## zirconium diiodide, neutral Zr-site vacancy in a sheet, 36 atoms per supercell
r²SCAN results
ionization potential: 4.24 eV

## Sc8PdCu2 (C2/m), (110) surface, 13.4 Å film
r²SCAN results
E_surf: 1.53 J/m2

## La₂ScFeO₆ (P-1), neutral Li interstitial defect, pure-element reservoirs, 30-atom supercell
r²SCAN results
remark: not the ground state
defect formation energy: 1.78 eV

## Y₅SiSe₅ (P-1), neutral native Se interstitial, 33 atoms per supercell
r²SCAN results
DOS within ~0.4 eV of E_F: 0.254 states/eV per atom

## U3Sb4 (I-43d)
PBEsol results
largest local magnetic moment (spin contribution): 1.854 μ_B
expt.: ordered moment 1.72 μB (Th3P4 type, for U, U1-4 sites, net moment along [001])

## Li₂TaO₃ (C2/m), neutral O-site vacancy (site 1 of 2), pure-element reservoirs, 36-atom supercell
TM results
remark: doubtful: it includes the strain energy of another functional's geometry
defect formation energy: 6.14 eV

## GaAl2As3 (Pmn21), (100) surface, 6.0 Å film
HISS results
electron affinity (EA): 4.82 eV

## Mg₆IrBi₂ (P31m), Co-for-Ir substitution, site fraction 1/6
r2SCAN+rVV10 results
remark: doubtful
net spin magnetisation per cell: 1.396 μ_B

## LiBi₄Nb₃O₁₄ (C2/c), neutral Bi-site vacancy (7-fold site), pure-element reservoirs, 44-atom supercell
r²SCAN results
defect formation energy: 5.73 eV

## La₃YSc₂O₉ (Cm), F-for-O substitution (site 3 of 9), site fraction 1/27
DSH results
calculated max. energy gap near E_F: 4.974 eV
calculated HOMO-LUMO energy gap ΔE_HL: 0.731 eV
net spin magnetisation per cell: 1 μ_B
largest local magnetic moment (spin contribution): 0.053 μ_B

## ScInN2 (Pmc21)
PBEsol results
calculated smallest direct gap: 2.208 eV

## Cr3Si-type Mo₃Pt, Ir-for-Pt substitution, dopant: Ir, 25%
LDA results
remark: doubtful
DOS within ~0.4 eV of E_F: 1.047 states/eV per atom